Within DFT (r2SCAN), BaSb<sub>3</sub> [No. 14] ((001) plane strained biaxially by -1.2%) is found to have an energy difference ΔE with respect to the unstrained lattice of 1.359 meV/atom and a mean in-plane stress σ<sub>∥</sub> (positive = tensile) of -0.476 GPa. Within DFT (r2SCAN), Pb<sub>2</sub>CdS<sub>3</sub> [No. 139] ((110) plane strained biaxially by +0.5%) is found to have an energy difference ΔE with respect to the unstrained lattice of 0.466 meV/atom and a mean in-plane stress σ<sub>∥</sub> (positive = tensile) of 0.591 GPa. Within PET-MAD-S 1.6 (machine-learned potential), Hf<sub>2</sub>NbMo<sub>3</sub> [No. 166] (biaxially strained by +2% in the (0001) plane, cell otherwise fixed) is found to have an energy difference ΔE with respect to the unstrained lattice of 17.04 meV/atom and a mean in-plane stress σ<sub>∥</sub> (positive = tensile) of 6.544 GPa. Ga2Al4P5As [Cm] (+3% biaxial strain in the (001) plane, other dimensions held) was studied in GFN1-xTB (tight binding), where its energy difference ΔE with respect to the unstrained lattice equals 18.02 meV/atom and its mean in-plane stress σ<sub>∥</sub> (positive = tensile) equals 4.139 GPa.